Simulation summary

Crystal, Case, Method, Remark, C-H bond length (charge state 0) [Å], Harmonic C-H stretch wavenumber (charge state 0) [cm-1], Anharmonic C-H stretch wavenumber (charge state 0) [cm-1], Harmonic C-D stretch wavenumber (charge state 0) [cm-1], Anharmonic C-D stretch wavenumber (charge state 0) [cm-1]
Si dangling bond (backed by three Si) with added CH3 near the interface of SiO2 on Si0.75Ge0.25(001) strained to Si, at a depth of 0.8 Å in the Si0.75Ge0.25 from interface 2, DFT-r2SCAN, one site in one model; its depth differs with its charge; this method missed its lab check, 1.083, 3176, 3065, 2332, 2271